## YSc3Cu4 (P4/mmm), Ta substituting for Sc (site 3 of 3), 1 in 12
r²SCAN+SOC results
ΔE_sub: 1.16 eV

## Ta3Sn (No. 223), Al_Sn defect, sublattice concentration 1/16
SevenNet-l3i5 (machine-learned potential) results
ΔE_sub: -0.47 eV

## B20 NiSi, Hf_Ni defect, sublattice concentration 1/16
HSE06 results
ΔE_sub: 0.81 eV

## K3BAs2 (C2/c), Te substituting for As, 1 in 8
LDA results
remark: doubtful: it includes the strain energy of another functional's geometry
ΔE_sub: 0.59 eV